Calculated properties

compound; symmetry; case; method; remark; result
Cd2HgZn3Se6; P3m1; -; DFT-PBEsol; -; "C33 106.3 GPa; C44 15.87 GPa; Voigt-Reuss-Hill Poisson ratio ν_VRH 0.348"
NaSr3Sb2H; Immm; -; DFT-PBEsol; -; electron band mass 0.67 m₀
(110) MgTaNi2 surface; P4/mmm; slab thickness = 6.5 Å; SG4; doubtful: it includes the strain energy of another functional's geometry; γ_surf 1.92 J/m^2
InGaP2; Cm; -; DFT-HSE06; -; minimum distance between any two atoms 2.362 Å
Ru2NiAgAl6; Amm2; -; OFR2; -; density of states within about 0.4 eV of the Fermi energy 0.207 states/eV per atom
NaLiMnI4; I-4; -; DFT-r2SCAN; -; net magnetic moment μ 0.71 Bohr magnetons per atom
(11-20) cadmium cyanamide surface; R-3m; slab thickness = 5.3 Å; DFT (LDA); -; calculated min. direct gap 2.183 eV
(001) AgCu3 surface; Imma; slab thickness = 22.1 Å; DFT-HSE06; doubtful; density of states within about 0.2 eV of the Fermi energy 0.204 states/eV per atom
Zr6Ru2LiZn3; I4mm; -; DFT-PBEsol; -; ΔHf -0.31 eV per atom
Ag2Al2STe3; C2; -; DFT-r2SCAN; -; "hole conductivity effective mass (directional harmonic mean) 0.351 m₀; G_VRH 18.10 GPa; VRH Young's modulus 48.49 GPa; Voigt-Reuss-Hill Poisson ratio ν_VRH 0.340; polycrystalline longitudinal sound velocity 3.834 km/s; transverse elastic wave velocity in the polycrystal 1.889 km/s"
Ag11AuSn4; Pmmm; pair in the middle configuration; r²SCAN+D3(BJ); -; density of states within about 0.4 eV of the Fermi energy 0.276 states/eV per atom
La2RhNi3Si4; P-4m2; neutral O interstitial, 30-atom cell, from the pure elements; GAM; doubtful: it includes the strain energy of another functional's geometry; defect formation enthalpy ΔHf -2.20 eV
AlSe; R-3m; -; r²SCAN+D3(BJ); -; "unit-cell edge length a 3.753 Å; cell parameter along the c axis 24.58 Å; mass per unit volume 3.520 g/cm^3; ⟨dNN⟩ 2.447 Å; average bond length from Al to its 4 closest atoms 2.475 Å"
(10-11) CaMg2P2O8 surface; P-3; slab thickness = 7.7 Å; MACE-MPA-0 (machine-learned potential); -; γ_surf 0.51 J/m^2
BaCaPt2Ga2; P-3m1; Va_Ca^0, 24-atom host supercell, chemical potentials taken from the elemental phases; DFT-PBEsol; -; defect formation enthalpy ΔHf 2.53 eV
Na2ZnSnTe4; I-4; -; DFT-r2SCAN; -; "unit-cell edge length a 7.221 Å; cell parameter along the c axis 11.02 Å"
Ta2Ru; P-3m1; Ti_Ta (next to 5 Ru and 3 Ta), 1-in-24 replacement; DFT-r2SCAN; -; substitution energy -0.39 eV
Hf3MoC3N; Amm2; -; MS-PBEl; -; density of states within about 0.4 eV of the Fermi energy 0.317 states/eV per atom
Ga5AlAsSb5; P3m1; In_Ga (site 2 of 5), 1-in-15 replacement; DFT (LDA); doubtful: it includes the strain energy of another functional's geometry; substitution energy 0.19 eV
FeBiO4; I41md; (110) surface, 9.7 Å film; DFT-PBEsol; -; net magnetic moment μ 0.50 Bohr magnetons per atom
silicon diphosphide; -; nanosheet; PBEsol+D3; -; "calculated maximum gap around the Fermi energy 1.442 eV; calculated energy of the lowest unoccupied state relative to the highest occupied state 1.442 eV"
NbMo2Pt; P4_2/mmc; Mo_Pt^0, 32-atom host supercell, chemical potentials taken from the elemental phases; DFT-HSE06; doubtful: it includes the strain energy of another functional's geometry; defect formation enthalpy ΔHf 0.69 eV
Sr4PbO6; R-3c; -; DFT-r2SCAN; -; "mass per unit volume 6.115 g/cm^3; ⟨dNN⟩ 2.328 Å; unit-cell edge length a 10.05 Å; cell parameter along the c axis 12.17 Å; average bond length from Pb to its 6 closest atoms 2.204 Å"
V3Cr4; R3m; (11-20) surface, 10.1 Å film; DFT-HSE06; -; work function φ 4.84 eV